- Aurivillius-phase SrBi2Ta2O9 in Cmc2_1, #36, P substituting for O, Wyckoff position 8b, coordinated by 1 Ta at an average distance of 1.89 Å, chemical potentials referenced to the elemental phases (Δμi = 0): HSE06 (remark: not checked against measurements) energy of formation for net charge -1 with the electron chemical potential at the VBM 7.94 eV
- diamond cubic Si in Fd-3m, S on Si's site next to interstitial Cl, in its lowest form at each charge: DD-r²SCAN E(1+/0) - E_VBM 0.85 eV, pressure coefficient of the (+1/0) transition level relative to the valence band maximum 19 meV/GPa, d[EC − ε(+1/0)]/dP -36 meV/GPa
- reaction Rh(EtCp)(chd)* + H* → Rh(chd)* + EtCpH* on Rh(111) precovered with 10.2 H per nm², 1.57 nm² cell, EtCpH: 1-ethylcyclopentadiene, chd: 1,3-cyclohexadiene: optB88-vdW//rev-vdW-DF2 (remark: the same calculation in rev-vdW-DF2 missed its lab check on clean surfaces' barriers; the path may rise further; only an estimate, as no saddle converged) activation energy relative to the separately adsorbed reactants 0.99 eV
- bare monoclinic HfO2(-111), reaction H2S → SH* + H* (dissociative adsorption), 1.31 nm² cell: HSE06-D3(BJ)//r²SCAN+rVV10 computed E_gap (thin slab, incl. surface states, before reaction) 5.62 eV, ε_HOMO of the starting slab relative to the vacuum level -7.55 eV, slab ε_LUMO referenced to the vacuum level (before reaction) -1.94 eV, computed thin-slab Eg at the TS including surface states 5.59 eV, computed electronic gap of the thin slab model with its surface states after reaction and before any product desorbs 4.27 eV
- (CH3)2NNH2* → CH3N(CH2)NH2* + H* on Ir(111) already carrying 7.8 × 10¹⁴ Cl adatoms/cm², slab cell with a surface area of 1.03 nm²: harmonic transition-state theory on r²SCAN+rVV10//rev-vdW-DF2 (remark: the same calculation in rev-vdW-DF2 missed its lab check on clean surfaces' barriers; the search may have missed a lower arrangement of the layer; any barrier to entering the layer is left out; may be too fast, as any rise to the separated fragments isn't counted) log10 γ (reaction probability per gas-phase collision with the surface, no blocking by the layer, 300 °C) -0.1
- Ga2O3 with an amorphous structure, O atom (neighbours Ga at 1.82 Å (which has 4 O), Ga at 1.84 Å (5 O), Ga at 2.34 Å (4 O); 2.8 Å from the defect) at an O vacancy (charge 0; the missing O was bonded to 3 Ga; nearest metals Ga at 1.7 Å, Ga at 1.7 Å, Ga at 2.1 Å, Ga at 3.1 Å and Ga at 3.2 Å): HSE06 ΔSCF on r²SCAN geometries (remark: not checked against measurements; a learned potential made the glass) EB(O 1s) − ⟨EB(O 1s, defect-free film)⟩ -0.85 eV
- zinc-blende GaAs, Cu substituting for Ga next to Si substituting for As, defect charge of -1: r2SCAN (remark: such values missed their lab check, which had only other elements; one k-point can split like atoms by about 0.3 eV) initial-state Ga 2p BE shift vs. the perfect crystal (avg. of 2 atoms, 3.0 Å from defect center) -0.54 eV, initial-state ΔBE(Ga 2p) vs. defect-free crystal (single atom at r = 3.1 Å from defect center) -0.60 eV, initial-state Ga 2p BE shift vs. the perfect crystal (avg. of 4 atoms, 4.2 Å from defect center) -0.38 eV, initial-state Ga 2p BE shift vs. the perfect crystal (avg. of 2 atoms, 4.8 Å from defect center) -0.12 eV, initial-state ΔBE(Ga 2p) vs. defect-free crystal (single atom at r = 4.9 Å from defect center) -0.20 eV
- GaSb in F-43m, #216, Cu_i at the Sb-terminated core of the 30° Shockley partial, Burgers vector 1/6⟨112⟩, line along ⟨110⟩, glide plane (111), core structure: glide set, with its core atoms paired along the line, one defect per 17.3 Å of line: r2SCAN (remark: this method missed its lab check in Si; includes the potential of a charged line, which depends on the cell) defect–dislocation binding energy at midgap EF, q = -1 at the core and q = +1 in the bulk, positive for attraction 0.90 eV